{"formula": "Zr2VB4", "sg": "Immm", "case": "+2.4% biaxial strain in the (001) plane, other dimensions held", "xc": "PBEsol", "electronic density of states near the Fermi level (within about 0.2 eV) [states/eV per atom]": 0.480, "ΔE vs. the undeformed cell [meV per atom]": 18.96, "avg. in-plane stress (+ = tension) [GPa]": 11.15}
{"formula": "Hg2Zn4S3Se3", "sg": "P3m1", "case": "uniaxial strain ∥ [0001]: +2%", "xc": "r2SCAN", "lowest ω_opt(Γ) (< 0 if imaginary) [cm^-1]": 21.81}
{"formula": "hexagonal LiO", "sg": "P63/mmc", "case": "+2% biaxial strain in the (11-20) plane, other dimensions held", "xc": "HSE06+BSE", "lowest direct exciton binding energy [eV]": 2.567}
{"formula": "CdZn4SeTe4", "sg": "R3m", "xc": "Stillinger-Weber (force field)", "bulk modulus B0 [GPa]": 54}
{"formula": "SrGeN2O8", "sg": "C2/m", "xc": "r2SCAN+D3(BJ)-ATM", "remark": "doubtful: it includes the strain energy of another functional's geometry", "E_form [eV atom⁻¹]": -0.89}
{"formula": "Y-Ag-Ni compound YAgNi", "sg": "Imma", "xc": "MACE-MPA-0 (machine-learned potential)", "remark": "without LO-TO splitting", "highest phonon wavenumber at q = 0 (without LO–TO splitting) [cm^-1]": 207}
{"formula": "Fe-Co-Mn compound Fe2Co3Mn", "sg": "P4mm", "xc": "r2SCAN", "ρ_calc [g cm⁻³]": 8.073, "nearest-neighbor distance averaged over all atoms [Å]": 2.484, "a-axis length [Å]": 2.520, "cell parameter along the c axis [Å]": 11.12, "average of the 12 shortest interatomic distances from the Mn site [Å]": 2.617}
{"formula": "beryllium magnesium telluride (BeMg3Te4)", "sg": "Cm", "xc": "r2SCAN", "hole effective mass mh* harmonically averaged over directions [mₑ]": 0.456, "ω_max(Γ) of the simulation cell [cm^-1]": 425.7}